First-principles data

| compound | symmetry | case | method | remark | result |
|---|---|---|---|---|---|
| Pt₄GeSi₃ | Pm | biaxial ε_∥ = -1.2%, (100) plane | DFT-LDA | - | density of states within about 0.2 eV of the Fermi energy 0.240 states/eV per atom; energy relative to the unstrained structure 3.785 meV atom⁻¹; mean in-plane stress σ_∥ (positive = tensile) -3.216 GPa |
| Al₂PCl | P6̄m2 | - | vdW-DF-cx | - | density of states within about 0.2 eV of the Fermi energy 0.285 states/eV per atom |
| MnFeCo₂Ni₄ | C2/m | -1.2% [001] uniaxial strain | GGA-PBE | - | density of states within about 0.2 eV of the Fermi energy 1.009 states/eV per atom; spin polarization around the Fermi energy -11.29 %; largest local spin magnetic moment μ_spin 2.796 Bohr magnetons |
| LaRh₂As₂ | P4/nmm | - | LAK | - | density of states within about 0.2 eV of the Fermi energy 0.605 states/eV per atom |
| NbReGe₂Si₂ | Cm | biaxial ε_∥ = -0.5%, (001) plane | GGA-PBEsol | - | density of states within about 0.2 eV of the Fermi energy 0.239 states/eV per atom; energy relative to the unstrained structure 1.025 meV atom⁻¹; mean in-plane stress σ_∥ (positive = tensile) -2.142 GPa |
| BaSrRu₂O₆ | P4/mmm | - | GGA-PBE | - | density of states within about 0.2 eV of the Fermi energy 0.473 states/eV per atom; spin polarization around the Fermi energy -2.17 %; largest local spin magnetic moment μ_spin 1.280 Bohr magnetons |
| Ta2SiS2 | R-3m | -1.5% biaxial strain in the (0001) plane | r2SCAN+rVV10 | - | density of states within about 0.2 eV of the Fermi energy 0.365 states/eV per atom |
| WMoIrAg | Pmm2 | - | LAK | - | density of states within about 0.2 eV of the Fermi energy 0.618 states/eV per atom; ⟨v_F⟩ 4.250 10⁵ m/s |
| TiWCo₄ | F4̄3m | - | GGA-PBE | - | density of states within about 0.2 eV of the Fermi energy 1.595 states/eV per atom; spin polarization around the Fermi energy -16.21 %; largest local spin magnetic moment μ_spin 0.410 Bohr magnetons |
| CSi7 | P3m1 | - | DFT-LDA | - | density of states within about 0.2 eV of the Fermi energy 0.104 states/eV per atom |
| Sc2AlP3 | P-6m2 | at 2.5 GPa | GGA-PBEsol | - | density of states within about 0.2 eV of the Fermi energy 0.191 states/eV per atom |
| CeCdCuO₄ | I4mm | - | r²SCAN | - | density of states within about 0.2 eV of the Fermi energy 0.120 states/eV per atom |
| PtPdNi2Ge4 | Pm | +2% biaxial strain in the (001) plane | TPSS | doubtful: the average over energy may be far from the value at the Fermi level itself, and can even change the other way | density of states within about 0.2 eV of the Fermi energy 0.289 states/eV per atom |
| PbTiCSe | P3m1 | - | GGA-PBE | - | density of states within about 0.2 eV of the Fermi energy 0.429 states/eV per atom; ⟨v_F⟩ 5.931 10⁵ m/s |
| TaSi₂C₃ | P3m1 | - | DFT-LDA | - | density of states within about 0.2 eV of the Fermi energy 0.329 states/eV per atom |
| InSbNAs | P3m1 | lattice parameters set to InGaNAs values | GGA-PBE | - | density of states within about 0.2 eV of the Fermi energy 0.342 states/eV per atom |